Calculated properties

orthorhombic SrCu5P2 [Immm] by r²SCAN -> colour CIELAB (L*) 63, colour CIELAB (a*) -5, colour CIELAB (b*) -10, colour CIELAB (C*) 11
hexagonal TiPH [P-6m2] by r²SCAN -> colour CIELAB (L*) 79, colour CIELAB (a*) -2, colour CIELAB (b*) 9, colour CIELAB (C*) 9
tetragonal Y2Au3Al4Ge [P-4m2] by r²SCAN -> colour CIELAB (L*) 77, colour CIELAB (a*) -2, colour CIELAB (b*) -1, colour CIELAB (C*) 2
Sr2Cu4InGe3 [P-4m2] by r²SCAN -> colour CIELAB (L*) 79, colour CIELAB (a*) 0.00, colour CIELAB (b*) 24, colour CIELAB (C*) 24